We ran r²SCAN with HSE06 band edges on a Co_{i} center in corundum-type gallia (in the growth that favours it most, with chemical potentials relative to the elements of 0 eV for Co) (remark: a lower state may be missing; an unsure finite-size correction; not checked against measurements) and found that its E_f(q = +4, E_F = E_VBM) is -6.49 eV, its E_f(q = +3, E_F = E_VBM) is -6.14 eV and its formation energy (E_F = E_g/2) is 0.81 eV.
When the reaction Zr* + 4 F* → Zr vacancy + ZrF4(g) at a top Zr atom (originally bonded to 6 F) on beta-ZrF4 (-111) (1.80 nm² cell) is calculated with ωB97M-V//r²SCAN+rVV10 (remark: not checked against measurements), the desorption energy (E_des) of the etch product is 2.74 eV.
We ran ωB97M-V/SMD//B3LYP-D4 on the third transition state in the aqueous cleavage of the Si-Si bond of Si(SiH3)2(OH)-SiH3 (a cluster model of silicon) by water (4 further explicit waters, in pure water, associative path; at this point: Si-Si breaks and H transfer) and found that its bond order (Wiberg) of the Si–Si linkage to the departing fragment is 0.50, its IAO atomic charge at the Si centre is 0.88 e and its IAO charge on the leaving Si is -0.05 e.
When HfCl4 adsorbed on bare TiN(100) surface (1.16 nm² cell) is calculated with optB88-vdW//r²SCAN+rVV10 (remark: not checked against measurements), the energy of molecular adsorption, with negative values meaning bound is -3.35 eV.
We ran HSE06 on polar orthorhombic (space group No. 29) Hf0.5Zr0.5O2 co-substituted with La (6.25% of cation sites) and Sc (6.25% of cation sites) plus compensating O-site vacancies (3.12% of O sites) (stress-free, one quasi-random Hf14Zr14La2Sc2O62 cell, single domain, axis 1 the long one and 3 along the polarization as counted from fluorite) (remark: not checked against measurements; the polar phase is strongly distorted) and found that its e33 is -0.54 C/m², its e31 is -0.23 C/m², its e32 is -0.86 C/m², its e15 is 0.14 C/m² and its e24 is 0.71 C/m².
We ran RPBE on a Li_{Ti} center in C54 titanium disilicide in Fddd, #70 (remark: not checked against measurements) and found that its defect relaxation volume is 0.8 Å³, its rate of change of formation energy with (001) in-plane biaxial tensile strain is 20 meV/% and its ∂E_form/∂ε for [100] uniaxial loading with free lateral relaxation, tensile strain positive is 27 meV/%.
When the aqueous conversion of [Si(C6H6O7)(OH)3]⁻ (trigonal bipyramidal, singlet, ligand bound by 1 alcohol O and 1 carboxyl O, protonated at carboxyl O ×2) to [Si(C6H5O7)(OH)2]⁻ (square pyramidal, singlet, ligand bound by 1 alcohol O and 2 carboxyl O, protonated at carboxyl O) (balanced by liquid water; ligand, in any protonation state: citrate) is calculated with PBE0-D3(BJ)/SMD//B3LYP-D4 with no outer waters (remark: not checked against measurements), the standard Gibbs energy change at 25 °C is 6.3 kJ/mol.
We ran r²SCAN on a Si vacancy near the interface of HfO2 on Si(001) (8.5 Å into the Si from interface 1, the upper (001) face of Si against HfO2, at a site bonded to 4 Si) (remark: one site in one model; the same calculation in HSE06 missed its lab check) and found that its E(+1/0) − E_V, with E_V of Si is 0.08 eV.
When As on Zn's site in ZnTe in F-43m is calculated with r²SCAN+rVV10 with HSE06 band edges (remark: spin-orbit coupling matters here, and is left out; a charge may not be stable), the (+/0) level relative to the valence band maximum is 1.23 eV, the (+/0) level's depth below the conduction band minimum is 1.09 eV, the (0/-) level relative to the valence band maximum is 1.43 eV, the (0/-) level's depth below the conduction band minimum is 0.89 eV, the (-/3-) level relative to the valence band maximum is 2.18 eV and the (-/3-) level's depth below the conduction band minimum is 0.14 eV. Measurements on ZnTe (F-43m) find a defect level above the valence band of 79 meV (for As, acceptor).
We ran optB88-vdW//rev-vdW-DF2 on CH3C(C)CH3 adsorbed on the W(110) surface (remark: the same calculation in rev-vdW-DF2 missed its lab check) and found that its ΔE_form (ref. CH4(g) and H2(g)) is 2.08 eV.
We ran LDA on r²SCAN+rVV10 geometries on the 180° polarization domain wall on (11-20) in wurtzite-structure ZnO (the armchair inversion boundary, at +4% biaxial strain across the polar axis) (remark: not checked against measurements) and found that its domain wall formation energy (DWE) is 156.6 mJ/m² and its domain-wall sideways-motion barrier per unit area (entire wall advancing one step) is 74.4 mJ/m².
When polar orthorhombic (Pca21) Hf0.5Zr0.5O2 with Si on 6.25% of the cation sites (stress-free, one quasi-random Hf15Zr15Si2O64 cell, single domain, axis 1 the long one and 3 along the polarization as counted from fluorite) is calculated with r²SCAN (remark: not checked against measurements), the e33 is -1.98 C/m², the e31 is -2.67 C/m², the e32 is -1.71 C/m², the e15 is -0.55 C/m² and the e24 is 0.57 C/m².